- silicon carbide (space group F-43m), substitutional In on the Si site at the C core of the Lomer edge dislocation, Burgers vector 1/2⟨110⟩, line along ⟨110⟩, glide plane (001), core structure: 5/7 ring, one defect per 12.3 Å of line: dielectric-dependent r2SCAN hybrid on r2SCAN geometries (remark: the same calculation in r2SCAN missed its lab check in Si; the crystal between the cell's cores is strongly sheared) defect–dislocation binding energy for q = -1, positive for attraction 2.66 eV
- gallium(III) arsenide (space group F-43m), Ge_As at the As core of the 30° Shockley partial dislocation, Burgers vector 1/6⟨112⟩, line along ⟨110⟩, glide plane (111), core structure: glide set, with its core atoms paired along the line, one defect per 16.0 Å of line: r2SCAN (remark: this method missed its lab check in Si; includes the potential of a charged line, which depends on the cell) defect–dislocation binding energy for q = -1, positive for attraction 0.61 eV